Q: What does HSE06 give for SrRhGa (P4/nmm) (-1.5% biaxial strain in the (001) plane)?
A: The density of states within about 0.2 eV of the Fermi level is 0.183 states/eV per atom, the energy relative to the unstrained cell is 4.148 meV/atom and the mean in-plane stress, positive in tension is -1.715 GPa.